Calculated properties

[r2SCAN meta-GGA] CaFeRhP2 (space group F222), F222 order: theoretical density = 5.779 g/cm³, mean nearest-neighbour (NN) spacing = 2.388 Å, lattice parameter along the a axis = 5.521 Å, unit-cell edge length b = 9.860 Å, c-axis length = 16.52 Å
[DFT (PBEsol)] Pt3Ni2Al (space group Cmmm): theoretical density = 15.28 g/cm³, mean nearest-neighbour (NN) spacing = 2.589 Å, lattice parameter along the a axis = 3.858 Å, unit-cell edge length b = 11.59 Å, c-axis length = 7.094 Å, average of the 12 shortest interatomic distances from the Ni site = 2.653 Å
[r2SCAN+rVV10] Ta4ReS10 (space group Cm): theoretical density = 7.151 g/cm³, mean nearest-neighbour (NN) spacing = 2.433 Å, lattice parameter along the a axis = 18.01 Å, unit-cell edge length b = 3.285 Å, c-axis length = 9.757 Å, angle between the a and c axes of the conventional cell = 98.10 deg
[DFT (PBEsol)] In5AlP6 (space group C2/m): theoretical density = 5.556 g/cm³, mean nearest-neighbour (NN) spacing = 2.646 Å, lattice parameter along the a axis = 19.86 Å, unit-cell edge length b = 3.798 Å, c-axis length = 6.609 Å, angle between the a and c axes of the conventional cell = 109.4 deg
[r2SCAN meta-GGA] Ta3W2CN4 (space group P3m1): theoretical density = 15.32 g/cm³, mean nearest-neighbour (NN) spacing = 2.196 Å, lattice parameter along the a axis = 2.924 Å, c-axis length = 14.32 Å, average of the 6 shortest interatomic distances from the W site = 2.189 Å
[r2SCAN meta-GGA] CdSnTe2 (space group P4/mmm): theoretical density = 6.720 g/cm³, mean nearest-neighbour (NN) spacing = 3.107 Å, lattice parameter along the a axis = 4.398 Å, c-axis length = 6.214 Å, average of the 6 shortest interatomic distances from the Cd site = 3.109 Å
[r2SCAN meta-GGA] HfZr4C4As (space group I4/mmm): theoretical density = 7.643 g/cm³, mean nearest-neighbour (NN) spacing = 2.318 Å, lattice parameter along the a axis = 3.464 Å, c-axis length = 24.12 Å, average of the 6 shortest interatomic distances from the As site = 2.519 Å
[r2SCAN meta-GGA] Ta5Ti3 (space group P4/mmm): theoretical density = 12.30 g/cm³, mean nearest-neighbour (NN) spacing = 2.828 Å, lattice parameter along the a axis = 3.313 Å, c-axis length = 12.90 Å, average of the 8 shortest interatomic distances from the Ti site = 2.855 Å